Calculated properties

| Formula | Space group | Case | Method | Result |
|---|---|---|---|---|
| lead vanadium oxide (Pb3V2O7) | #139 | - | DFT-PBEsol | average DOS within approximately ±0.4 eV of the Fermi level 0.337 states/eV per atom |
| WNb3Se7Te | P3m1 | +0.75% biaxial strain in the (0001) plane | GFN1-xTB (tight binding) | average DOS within approximately ±0.4 eV of the Fermi level 0.841 states/eV per atom; elastic strain energy 0.770 meV/atom; average in-plane stress (σxx + σyy)/2 (tensile > 0) 0.746 GPa |
| ordered Sb2As3Ga0.5Al0.5 | #156 | - | DFT-PBEsol | average DOS within approximately ±0.4 eV of the Fermi level 0.311 states/eV per atom |
| CsCl-type AgMg | - | fixed MgMn cell | DFT (LDA) | average DOS within approximately ±0.4 eV of the Fermi level 0.257 states/eV per atom |